DFT results

* Ba2ScNbO6 [#38], biaxially strained by -4.5% in the (010) plane: PET-OMat-S (machine-learned potential) energy relative to the unstrained cell 53.49 meV/atom, mean in-plane stress, positive in tension -14.20 GPa